DFT results

Si3H8 adsorbed on Si-terminated C54-TiSi2(111) precovered with 15.4 F per nm², 1.36 nm² cell
functional: r²SCAN+rVV10//rev-vdW-DF2
remark: the same calculation in rev-vdW-DF2 missed its lab check on clean surfaces; the surface itself rearranges; the layer rearranges into a lower form than its reference; an adsorbed state may be short-lived; it may split as it lands; the layer has a lower arrangement that the search missed; may include a further rebuilding of the surface; it binds differently on the clean surface
change in adsorption energy from the clean surface (positive if weaker): 0.50 eV

amorphous In-Zn mixed oxide with a molar In-to-Zn ratio of 1:5, Zn atom (bonded to 4 O; to 5 O without the defect; 3.73 Å from the defect) at interstitial H (charge -1; as H on metal; nearest metals Zn at 1.6 Å, Zn at 1.6 Å, Zn at 2.6 Å, Zn at 2.7 Å and Zn at 2.9 Å)
functional: r²SCAN
remark: such values missed their lab check; a learned potential made the glass; the structure isn't a minimum in HSE06; usually not the lowest form at this charge; includes a lasting rearrangement of the glass
quadrupole coupling C_Q of ⁶⁷Zn: -20.1 MHz
field-gradient asymmetry η: 0.79

HfZrO4 in P21, No. 4, palladium-on-hafnium substitution, alloy with an ordered atomic arrangement
functional: DD-RSH-CAM
distance from the Pd atom to its nearest neighbour, O (charge +2): 1.90 Å
displacement of the Pd atom from the lattice site (charge +2): 0.52 Å
distance from the Pd atom to its nearest neighbour, O (charge +1): 1.92 Å
displacement of the Pd atom from the lattice site (charge +1): 0.40 Å
distance from the Pd atom to its nearest neighbour, O (charge 0): 1.95 Å
displacement of the Pd atom from the lattice site (charge 0): 0.34 Å

bare α-quartz SiO2(0001), closed by siloxane bridges, band of the rock of CH3 bonded to Si (mixed with the antisymmetric Si-C stretch of CH3 bonded to Si; the 2nd highest in wavenumber of 3 such; 2 modes per cell) at the reacting site after the step SiMe3(NMe2) → SiMe3* + NMe2*, 1.4 nm² cell
functional: r²SCAN+rVV10
remark: such values missed their lab check in r2SCAN+rVV10; the product may have lower forms
harmonic wavenumber (intensity-weighted mean): 767 cm-1
harmonic wavenumber with D in place of H: 625 cm-1

an O vacancy in amorphous In-Sb oxide (In:Sb = 5:1), mean over sites, Fermi level at the conduction band minimum, against ½O2
functional: HISS
remark: a learned potential made the glass; not checked against measurements
formation energy (charge +2): 3.43 eV

zinc-blende GaP in F-43m, No. 216, silicon-on-gallium substitution neighboring a tellurium-on-phosphorus substitution, charge +1, spin 1/2, about C3v symmetry, nucleus: P with 1 Si at 2.24 Å and 3 Ga at 2.37 to 2.39 Å, 2.24 Å from the atom with the most spin, mean of 3 alike
functional: r²SCAN on HSE06 geometries
remark: this charge is never the stable one
net spin on the atom (in its Voronoi cell): 0.044 electrons

cubic BAs, manganese-on-boron substitution, energetically preferred configuration in each charge state
functional: HSE06
remark: a charge isn't stable at this strain; not checked against measurements
transition level above the valence band top at +2% biaxial strain in the (001) plane in the most favourable orientation (+1/0): -0.252 eV
transition level above the valence band top at -1% strain under uniaxial stress along [110] in the most favourable orientation (+1/0): -0.081 eV

amorphous In-Zn mixed oxide with a molar In-to-Zn ratio of 2:1, 48 In atoms, pristine, quenched model 4
functional: HSE06 on r²SCAN geometries
remark: such values missed their lab check, which had only other elements; a learned potential made the glass
mean size of the quadrupole coupling C_Q of ¹¹⁵In (over all): 213 MHz
mean size of the quadrupole coupling C_Q of ¹¹⁵In (over the 25 bonded to 5 O): 236 MHz
mean size of the quadrupole coupling C_Q of ¹¹⁵In (over the 20 bonded to 6 O): 184 MHz

zinc-blende ZnSe in F-43m, No. 216, hydrogen in an interstitial position, charge -1, atom: Se with 4 Zn at 2.42 to 2.90 Å, 4.7 Å from the defect
functional: PBEsol ΔSCF on r²SCAN geometries
remark: such values missed their lab check, which had only other elements
core-level Se 3d binding-energy shift (relative to the perfect crystal): -0.63 eV

hexagonal GaN, iron-on-gallium substitution neighboring a phosphorus-on-nitrogen substitution, charge 0, spin 5/2, about C3v symmetry, nucleus: P with 3 Ga at 2.22 Å and 1 Fe at 2.25 Å, part of the defect, 2.25 Å from the atom with the most spin
functional: PBEsol on HSE06 geometries
net spin on the atom (in its Voronoi cell): 0.217 electrons

amorphous Ga-Zn mixed oxide with a molar Ga-to-Zn ratio of 1:2, Zn atom (neighbours O at 1.89, 1.92, 1.98 and 2.06 Å; nearest metal Zn at 3.00 Å; 2.43 Å from the defect) at interstitial H (charge +1; as a hydroxyl; nearest metals Ga at 2.3 Å, Zn at 2.4 Å, Ga at 2.4 Å, Ga at 2.6 Å and Zn at 2.7 Å)
functional: r²SCAN
remark: such values missed their lab check; a learned potential made the glass
quadrupole coupling C_Q of ⁶⁷Zn: 21.4 MHz
field-gradient asymmetry η: 0.79

amorphous In-Ga oxide (In:Ga = 1:5), O atom (neighbours Ga at 1.85 Å (which has 5 O), Ga at 1.88 Å (5 O), Ga at 1.94 Å (4 O); 2.62 Å from the defect) at an O vacancy (charge 0; the missing O was bonded to 3 Ga; nearest metals Ga at 1.5 Å, Ga at 1.6 Å, Ga at 2.1 Å, Ga at 3.3 Å and Ga at 3.4 Å), 1 eV broadening, energy scale calibrated to ZnO's measured peak
functional: r²SCAN with a full core hole
remark: such values missed their lab check; a learned potential made the glass
peak energy of the O K-edge absorption (5th of 5 peaks): 545.0 eV